Calculated properties

ScGa2AlO6 (C2/c), (001) surface, 5.2 Å film / DFT-PBEsol / E_vac − E_CBM 4.35 eV
Ag2S3(100) (Fdd2), thickness t = 12.0 Å / DFT-PBEsol / E_vac − E_CBM 4.50 eV
LiBeN (P21/c), (001) surface, 4.7 Å film / N12 / E_vac − E_CBM 3.54 eV
IrKS2(11-20) (R3m), thickness t = 5.5 Å / r2SCAN+SOC / E_vac − E_CBM 3.47 eV
GeMg2O4(001) (Fddd), thickness t = 8.1 Å / r2SCAN+D3(BJ)-ATM / E_vac − E_CBM 3.41 eV
BaMg2S3(010) (Immm), thickness t = 7.7 Å / GAM / E_vac − E_CBM 2.68 eV
S3SbY(010) (P2_1/m), thickness t = 6.1 Å / DFT (r2SCAN) / E_vac − E_CBM 4.36 eV
As4BGa2In(11-20) (R3m), thickness t = 7.8 Å / DFT-PBEsol / E_vac − E_CBM 4.10 eV
CaI3Tl, Cd-for-Tl substitution (Cd_Tl) in a sheet, 1 out of 6 / hybrid DFT (HSE06) (remark: doubtful) / E_vac − E_CBM 3.70 eV
Sn2Te5 (C2/m), (010) surface, 10.7 Å film / BEEF-vdW / E_vac − E_CBM 4.31 eV
AlGeTe3, neutral missing Te atom (v_Te) in a sheet, simulation box of 40 atoms / r2SCAN+D3(BJ) (remark: doubtful) / E_vac − E_CBM 4.09 eV
weissbergite (S2SbTl) (P-1), (100) surface plane, thickness t = 8.6 Å / r2SCAN+SOC / E_vac − E_CBM 3.74 eV